ZrP2O6F2, substitutional H impurity at the F site (H_F) in a sheet, site fraction 1/6
functional: HISS
calculated largest E_g near the Fermi energy: 7.152 eV
calculated gap between the highest occupied and lowest unoccupied levels: 7.152 eV

Y6Ge2Se3S (P-1), neutral Ge vacancy, 36-atom cell, from the pure elements
functional: DFT-PBEsol
defect formation energy: 2.47 eV